DFT results

Compound  Space group  System  Theory  Result
monoclinic Cl₄Cu₄I₂KRb  Pm  (100) biaxial strain, ε = +4.5%  HSE06  longest distance from Cu to its first shell of neighbours 2.887 Å; strain normal to the (100) plane -5.689 %
CrCu3  Pmmn  -2% biaxial strain in the (001) plane  PBEsol  longest distance from Cu to its first shell of neighbours 2.651 Å; strain normal to the (001) plane 2.011 %
orthorhombic Al₄CuMn₃  Pmmm  (001) biaxial strain, ε = -2.4%  PBEsol  longest distance from Cu to its first shell of neighbours 2.940 Å; strain normal to the (001) plane 1.236 %
monoclinic Ag₃Cu₂Pd₂  Cm  (010) biaxial strain, ε = +2%  r2SCAN  longest distance from Cu to its first shell of neighbours 3.030 Å; strain normal to the (010) plane -3.510 %
monoclinic Cu₂MgSSe₃Si  Cm  (001) biaxial strain, ε = -1.6%  HSE06  longest distance from Cu to its first shell of neighbours 2.440 Å; strain normal to the (001) plane 2.048 %
orthorhombic Al₂Cu₄NiTi  Pmmm  (010) biaxial strain, ε = +1%  r2SCAN  longest distance from Cu to its first shell of neighbours 2.802 Å
orthorhombic Al₈CoCu₄Rh₃  Imm2  (001) biaxial strain, ε = +0.75%  r2SCAN  longest distance from Cu to its first shell of neighbours 2.904 Å; strain normal to the (001) plane -0.382 %
orthorhombic Au₂Cu₃Pd₃  Cmmm  (001) biaxial strain, ε = +1%  r2SCAN  longest distance from Cu to its first shell of neighbours 2.822 Å; strain normal to the (001) plane -1.478 %
orthorhombic AsCaCu₄Sb  Cmmm  under 3 GPa pressure  r2SCAN  longest distance from Cu to its first shell of neighbours 2.855 Å; change in volume -3.081 %
Zr2MnCu  Immm  -1.5% biaxial strain in the (001) plane  r2SCAN  longest distance from Cu to its first shell of neighbours 3.239 Å; strain normal to the (001) plane 1.648 %
orthorhombic CoCu₃Pt₂  Pmmm  (001) biaxial strain, ε = +0.5%  PBEsol  longest distance from Cu to its first shell of neighbours 2.697 Å; strain normal to the (001) plane -0.424 %
monoclinic Cu2SiS3  Cc  +3% biaxial strain in the (001) plane  HSE06  longest distance from Cu to its first shell of neighbours 2.478 Å; strain normal to the (001) plane -1.621 %
orthorhombic Al₃Cu₁₂Ti  Fmm2  uniaxial strain ∥ [100]: -1%  r2SCAN  longest distance from Cu to its first shell of neighbours 2.663 Å; mean transverse strain 0.251 %
orthorhombic Cu₃Ni₃V₂  Pmmm  -  PBEsol  longest distance from Cu to its first shell of neighbours 2.621 Å
SrCuInS3  Cmcm  -1% uniaxial strain along [001]  r2SCAN  longest distance from Cu to its first shell of neighbours 2.374 Å; mean transverse strain 0.261 %
monoclinic C₄H₁₂CuN₂O₄  P2₁/c  under 2 GPa pressure  HSE06+D3  longest distance from Cu to its first shell of neighbours 2.021 Å; change in volume -7.664 %
alpha-BaCu₂Se₂  -  (001) biaxial strain, ε = -1.2%  r2SCAN  longest distance from Cu to its first shell of neighbours 2.704 Å; strain normal to the (001) plane 0.835 %
orthorhombic C₂CuN₃  Cmcm  uniaxial strain ∥ [001]: +2%  HSE06+D3  longest distance from Cu to its first shell of neighbours 1.811 Å
orthorhombic CoCu₂I₄  Fmm2  -  r2SCAN  longest distance from Cu to its first shell of neighbours 2.608 Å
orthorhombic AuCo₄Cu₅Hf₆  Amm2  -  r2SCAN  longest distance from Cu to its first shell of neighbours 3.177 Å
CoNiAgCu  Pmm2  +1% uniaxial strain along [001]  PBEsol  longest distance from Cu to its first shell of neighbours 2.596 Å; mean transverse strain -0.340 %
monoclinic Al₇CoCu₆  P2/m  (001) biaxial strain, ε = +0.75%  r2SCAN  longest distance from Cu to its first shell of neighbours 2.989 Å; strain normal to the (001) plane -1.007 %
monoclinic Al₁₆CuRhRu₆  C2/m  (001) biaxial strain, ε = +3%  r2SCAN  longest distance from Cu to its first shell of neighbours 3.271 Å; strain normal to the (001) plane -2.590 %
Ag2CuS2  P21/c  at 4 GPa  PBEsol  longest distance from Cu to its first shell of neighbours 2.315 Å; change in volume -4.905 %
monoclinic Cu₂Sn₂Te₃  P2₁/c  under 2 GPa pressure  PBEsol  longest distance from Cu to its first shell of neighbours 2.924 Å; change in volume -4.540 %
Cu3InSn3Bi  Pmm2  -  r2SCAN  longest distance from Cu to its first shell of neighbours 2.893 Å
orthorhombic Cu₂Fe₃Ir₃  Cmmm  -  PBEsol  longest distance from Cu to its first shell of neighbours 2.646 Å
orthorhombic CaCu₂O₃  Pmmn  uniaxial strain ∥ [100]: -1.5%  r2SCAN  longest distance from Cu to its first shell of neighbours 2.009 Å; mean transverse strain 0.549 %
monoclinic Au₂CuSn₄  C2/m  (010) biaxial strain, ε = +1.5%  r2SCAN  longest distance from Cu to its first shell of neighbours 2.745 Å; strain normal to the (010) plane -1.524 %
triclinic AuCuIn₂Pd₆  P1̄  (001) biaxial strain, ε = -0.8%  r2SCAN  longest distance from Cu to its first shell of neighbours 2.992 Å; strain normal to the (001) plane 0.716 %
monoclinic Ag₄CuNiSn₂  Pm  uniaxial strain ∥ [100]: +0.5%  r2SCAN  longest distance from Cu to its first shell of neighbours 3.276 Å
Y4CoCuS2  Amm2  -3% biaxial strain in the (001) plane  r2SCAN  longest distance from Cu to its first shell of neighbours 2.454 Å; strain normal to the (001) plane 2.261 %